With HLE16, we obtain for C6H6IP (P21/m) (at 1 GPa) an electron effective mass of 2.31 m_e. Calculations on Li7O6Ta (No. 146) (-0.5% biaxial strain in the (10-10) plane) with r2SCAN (remark: doubtful) yield an electron effective mass of 2.65 m_e. With rVV10, we obtain for Kr (No. 225) (at 6 GPa) an electron effective mass of 0.34 m_e. As measured, Kr (solid, Fm-3m) at ambient pressure has an electron mass of 0.5 m_e (from Wannier series of methyl iodide impurity, impurity absorption spectra). With PBEsol, we obtain for PbHg2ZnTe4 (P-4m2) an electron effective mass of 0.17 m_e. Calculations on La4O8Pt (No. 65) with HSE06 yield an electron effective mass of 0.52 m_e. With LDA, we obtain for Ruddlesden-Popper Ba2SnO4 (I4/mmm) (-1% uniaxial strain along [110]) an electron effective mass of 0.38 m_e. Calculations on Ge4O9Pb (No. 5) (+3.6% uniaxial strain along [100], other dimensions held) with OFR2 yield an electron effective mass of 1.43 m_e. Calculations on S4SeSr6Te (No. 12) (at 1 GPa) with SCAN (remark: doubtful) yield an electron effective mass of 0.40 m_e.